First-principles data

Crystal & Case & Method & Remark & Result \\
\hline
amorphous SiO$_2$ surface with an OH density of 4.1 nm⁻² & reaction O-H* + Al(iBu)3 → O-Al(iBu)2* + isobutane (Al(iBu)3 = triisobutylaluminium) at a full inhibitor layer of (dimethylamino)trimethylsilane (bound by SiMe3(NMe2) + H* → SiC3H9* + C2H7N; 2.8 per nm²), less one molecule per cell,, 1.45 nm² periodic slab model & r²SCAN+rVV10 & one patch of a glass that a learned potential made; the slab has a lower form & Bader charge on the reacting O atom in the transition state -1.56 e; Bader charge on the reacting H atom in the transition state 0.54 e; Bader charge on the reacting Al atom in the transition state 2.40 e; Bader charge on the reacting C atom in the transition state -0.65 e \\
(2×1) oxygen-covered W(110) surface (½ ML in threefold sites) & bis(ethylcyclopentadienyl)ruthenium adsorbed on a full inhibitor layer of aniline (bound by aniline → C6H6N* + ½ H2; 3.5 per nm²), 1.70 nm² periodic slab model & transition-state theory on r²SCAN+rVV10 & not checked against measurements; with estimated vibrations & log10 of the rate constant for non-dissociative desorption in s⁻¹ at 150 °C 12.8 \\
clean TiN(100) & MoCl5 adsorbed on a full inhibitor layer of diethyl sulfide (bound by Et2S → C2H5S* + C2H5*; 2.2 per nm²), less one molecule per cell,, 1.78 nm² periodic slab model & r²SCAN+rVV10 & not checked against measurements; its electronic state is in doubt & adsorption energy for molecular (undissociated) adsorption, negative if favorable -5.46 eV \\
amorphous HfO$_2$ surface with an OH density of 6.7 nm⁻² & reaction Si(nPr)Cl3 → Si(nPr)Cl2* + Cl* (Si(nPr)Cl3 = trichloro(propyl)silane), 1.19 nm² periodic slab model & HSE06-D3(BJ)//r²SCAN+rVV10 & r2SCAN+rVV10 missed its lab check on barriers; a lower path may exist; one patch of a glass that a learned potential made; other bonds change too & apparent activation energy relative to the separated reactants -0.64 eV \\
1 ML H(fcc)/Ru(0001) & reaction Ru(tmm)(CO)3 → Ru(tmm)(CO)2* + CO* (Ru(tmm)(CO)3 = tricarbonyl(trimethylenemethane)ruthenium), lateral cell area 1.01 nm², under 10 Pa of gas & transition-state theory on rev-vdW-DF2//r²SCAN+rVV10 & this method missed its lab check on sticking probabilities; another reaction may be faster; the product can fall back, so it assumes a further step that takes 1 s & log10 of the site-normalized net reaction rate in s⁻¹ at 150 °C, with competing channels neglected -13.7; log10 of the site-normalized net reaction rate in s⁻¹ at 250 °C, with competing channels neglected -13.6; log10 of the site-normalized net reaction rate in s⁻¹ at 350 °C, with competing channels neglected -13.6; log10 of the site-normalized net reaction rate in s⁻¹ at 450 °C, with competing channels neglected -13.6 \\
clean Cu(100) & reaction Ru(EtCp)2 → C14H17Ru* + H* (by C-H scission; Ru(EtCp)2 = bis(ethylcyclopentadienyl)ruthenium) at a full inhibitor layer of (dimethylamino)trimethylsilane (bound by SiMe3(NMe2) → SiC5H14N* + ½ H2; 2.0 per nm²), 1.01 nm² periodic slab model & rev-vdW-DF2//r²SCAN+rVV10 & not checked against measurements; crowded by its periodic images & transition-state energy relative to the adsorbed state 2.19 eV \\